First-principles data

formula & space group & system & functional & remark & ω_max(Γ) [cm⁻¹] \\
\hline
monoclinic Mg8Pt4Pd2ZnCu & P2/m & - & PET-MAD-S 1.6 (machine-learned potential) & without LO-TO splitting & 321 \\
orthorhombic CoZn & Pmmn & - & r²SCAN & doubtful; without LO-TO splitting & 272 \\
monoclinic Hf2PtSi2 & C2/m & - & PET-OMat-S (machine-learned potential) & without LO-TO splitting & 411 \\
MgPbSSe & R3m & +1.2% uniaxial strain along [0001] & PBEsol & without LO-TO splitting & 231 \\
rhombohedral BaCaSn2O6 & R32 & - & PBEsol & without LO-TO splitting & 726 \\
RbSc2TlSe4 & P-6m2 & - & PET-OMAD-S (machine-learned potential) & without LO-TO splitting & 284 \\
Kr & P63/mmc & +1% uniaxial strain along [1-100] & HSE06+D3 & without LO-TO splitting & 39 \\
C10H2Cl2O2S2 & P21/c & at 8 GPa & rVV10 & without LO-TO splitting & 3249 \\